Computed values

trigonal lanthanum rhodium oxide (LaRh2O6) (space group P-31m) by r2SCAN shifted to the HSE06 gap -> refractive index at 589 nm (E ⊥ c) 1.85, nc(589 nm) 2.41
RbUSe2F (space group P21/m) by r2SCAN+rVV10 shifted to the HSE06 gap -> n (λ = 589 nm, E at 11° to a) 1.96, refractive index at 27° from [001] at a wavelength of 589 nm 2.19, refractive index for 589 nm light polarised parallel to the b-axis 2.52
orthorhombic sodium lanthanum protactinium nitride (NaLa2PaN4) (space group Fmm2) by r2SCAN shifted to the HSE06 gap -> refractive index for 589 nm light polarised parallel to the a-axis 2.85, refractive index for 589 nm light polarised parallel to the b-axis 2.96, nc(589 nm) 2.86
C15H9NO4 (space group P-1) by r2SCAN+rVV10 shifted to the HSE06 gap -> real part of the refractive index at 589 nm with the electric field 27° off the b axis 1.58, n (λ = 589 nm, E at 31° to a) 2.17, refractive index at 24° from [001] at a wavelength of 589 nm 3.20
rhombohedral Ga4B6O15 (space group R3) by r2SCAN shifted to the HSE06 gap -> refractive index at 589 nm (E ⊥ c) 1.64, nc(589 nm) 1.67
KBeCrO3 (space group P21/m) by r2SCAN+U shifted to the HSE06 gap -> refractive index at 25° from [001] at a wavelength of 589 nm 1.72, n (λ = 589 nm, E at 47° to a) 1.85, refractive index for 589 nm light polarised parallel to the b-axis 1.86
Bi3CmS6 (space group P21/m) by r2SCAN+rVV10 shifted to the HSE06 gap -> refractive index at 589 nm nearly parallel to a* 3.59, refractive index for 589 nm light polarised parallel to the b-axis 3.64, refractive index at 6° from [001] at a wavelength of 589 nm 3.70
monoclinic francium neptunium oxide (Fr5NpO6) (space group C2/m) by r2SCAN+rVV10 shifted to the HSE06 gap -> refractive index for 589 nm light polarised parallel to the a-axis 1.95, refractive index for 589 nm light polarised parallel to the b-axis 1.96, refractive index n for 589 nm light polarised normal to (001) 1.98